DFT results

CaCuAl (I4/mmm) by mBEEF -> density of states N(E) averaged over approximately EF ± 0.2 eV 0.322 states/eV per atom, relative energy E_rel (reference: P6̄2m structure) -45.20 meV/atom
RhPt₅ (C2/m), +3.6% uniaxial strain along [100] by rVV10 -> density of states N(E) averaged over approximately EF ± 0.2 eV 1.893 states/eV per atom
TaNi6Ga (P4/mmm) by HSE06 hybrid DFT -> density of states N(E) averaged over approximately EF ± 0.2 eV 0.130 states/eV per atom
NbPt₂ (I4/mmm) by DFT-LDA -> density of states N(E) averaged over approximately EF ± 0.2 eV 0.486 states/eV per atom, average Fermi velocity 4.647 10⁵ m/s
CaRhCu₄ (F4̄3m), on the lattice of CaAgCu4 by HISS+SOC -> density of states N(E) averaged over approximately EF ± 0.2 eV 0.289 states/eV per atom
D023 Pd₃In, +1% biaxial strain in the (100) plane by OFR2 (remark: doubtful: the average over energy may be far from the value at the Fermi level itself, and can even change the other way) -> density of states N(E) averaged over approximately EF ± 0.2 eV 0.457 states/eV per atom
La₂Zn₂I (P6̄m2) by HSE06 hybrid DFT -> density of states N(E) averaged over approximately EF ± 0.2 eV 0.773 states/eV per atom
Ga₂Al₂N₃Sb (C2) by r2SCAN meta-GGA -> density of states N(E) averaged over approximately EF ± 0.2 eV 0.033 states/eV per atom
Y2VIr3 (R-3m) by HSE12s -> density of states N(E) averaged over approximately EF ± 0.2 eV 0.457 states/eV per atom
B20 nickel monosilicide (P2₁3) by AM05 -> density of states N(E) averaged over approximately EF ± 0.2 eV 0.329 states/eV per atom
MoIr₅ (Cmmm), at 12 GPa by DFT (PBEsol) -> density of states N(E) averaged over approximately EF ± 0.2 eV 0.704 states/eV per atom
NiAs-type titanium arsenide (P6₃/mmc), at 8 GPa by HSE06 hybrid DFT -> density of states N(E) averaged over approximately EF ± 0.2 eV 0.575 states/eV per atom, average Fermi velocity 3.392 10⁵ m/s
Ga2NP (P3m1), -1.2% biaxial strain in the (10-10) plane by DFT-LDA (remark: doubtful: the average over energy may be far from the value at the Fermi level itself, and can even change the other way) -> density of states N(E) averaged over approximately EF ± 0.2 eV 0.073 states/eV per atom
Nb₃Rh (Pm3̄n), -0.5% uniaxial strain along [110] by DFT (PBEsol) -> density of states N(E) averaged over approximately EF ± 0.2 eV 0.789 states/eV per atom, elastic strain energy 0.273 meV/atom, uniaxial stress σ (positive in tension) -1.062 GPa
IrNi (Pmmn) by DFT-LDA -> density of states N(E) averaged over approximately EF ± 0.2 eV 1.219 states/eV per atom, average Fermi velocity 2.884 10⁵ m/s
fluorite-type PtSn2 (Fm-3m) by OFR2 -> density of states N(E) averaged over approximately EF ± 0.2 eV 0.337 states/eV per atom, average Fermi velocity 8.864 10⁵ m/s
Ti₃Pt₄ (I4/mmm) by GAM -> density of states N(E) averaged over approximately EF ± 0.2 eV 1.056 states/eV per atom
CrTaF6 (Fm-3m) by DFT (PBEsol) (remark: doubtful: two programs disagree under PBEsol) -> density of states N(E) averaged over approximately EF ± 0.2 eV 1.131 states/eV per atom, spin polarization near the Fermi level -16.46 %
MnRu₂Bi (Fm3̄m), on the lattice of MnRu2Sb by DFT (PBEsol) -> density of states N(E) averaged over approximately EF ± 0.2 eV 0.700 states/eV per atom, average Fermi velocity 2.817 10⁵ m/s, spin polarization near the Fermi level 93.05 %, largest on-site spin moment 3.473 μB
W₂Nb₂Si₃Ge (Pm) by DFT-LDA -> density of states N(E) averaged over approximately EF ± 0.2 eV 0.484 states/eV per atom
Hf₄CN₃ (P3̄m1), on the lattice of Nb4CN3 by r2SCAN-L -> density of states N(E) averaged over approximately EF ± 0.2 eV 0.265 states/eV per atom
Au (gold), +0.75% uniaxial strain along [111] by r2SCAN+D4 -> density of states N(E) averaged over approximately EF ± 0.2 eV 0.269 states/eV per atom, average Fermi velocity 14.27 10⁵ m/s, unscreened plasma energy averaged over polarisation directions 9.198 eV, Drude ħω_p (ab-plane component) 9.217 eV, ωp ∥ c 9.161 eV, ⟨ρλ⟩ (orientational average) 8.427 10⁻¹⁶ Ω m² [observed: unstrained Au (Fm-3m): plasma energy 9.02 eV (Drude fit to measurements, epsilon infinity taken as 1), plasma energy 8.6 eV (Drude fit to optical data)]
SbAuNiSn (P3m1) by SCAN -> density of states N(E) averaged over approximately EF ± 0.2 eV 0.394 states/eV per atom, average Fermi velocity 7.607 10⁵ m/s
L12 TiCo₃ by LDA (VWN) -> density of states N(E) averaged over approximately EF ± 0.2 eV 1.534 states/eV per atom, average Fermi velocity 2.199 10⁵ m/s, largest on-site spin moment 0.000 μB
MoRu₂Ni (P6̄m2), at 3 GPa by r2SCAN meta-GGA -> density of states N(E) averaged over approximately EF ± 0.2 eV 1.249 states/eV per atom, average Fermi velocity 3.249 10⁵ m/s, unscreened plasma energy averaged over polarisation directions 6.098 eV, Drude ħω_p (ab-plane component) 6.396 eV, ωp ∥ c 5.452 eV, ⟨ρλ⟩ (orientational average) 5.753 10⁻¹⁶ Ω m²
Pt2CuIn (I4/mmm) by LDA (VWN) -> density of states N(E) averaged over approximately EF ± 0.2 eV 0.281 states/eV per atom, average Fermi velocity 9.449 10⁵ m/s
ZrFe2Si2 (I4/mmm) by LDA+U -> density of states N(E) averaged over approximately EF ± 0.2 eV 0.740 states/eV per atom
Sc₂HfCu (P4/mmm), -1% uniaxial strain along [001] by LAK -> density of states N(E) averaged over approximately EF ± 0.2 eV 1.008 states/eV per atom, average Fermi velocity 2.748 10⁵ m/s
BaPdZn₂Ga (Imm2), at 2 GPa by HISS+SOC -> density of states N(E) averaged over approximately EF ± 0.2 eV 0.413 states/eV per atom
BaMg₄Ga₂Sn (P4/mmm) by vdW-DF3-opt1 -> density of states N(E) averaged over approximately EF ± 0.2 eV 0.345 states/eV per atom
Ni₂CuAl (Pmmm) by DFT-LDA -> density of states N(E) averaged over approximately EF ± 0.2 eV 0.366 states/eV per atom, average Fermi velocity 5.360 10⁵ m/s
ZrNb₃C₃ (R3m), at 3 GPa by optB86b-vdW (remark: doubtful: the average over energy may be far from the value at the Fermi level itself, and can even change the other way) -> density of states N(E) averaged over approximately EF ± 0.2 eV 0.638 states/eV per atom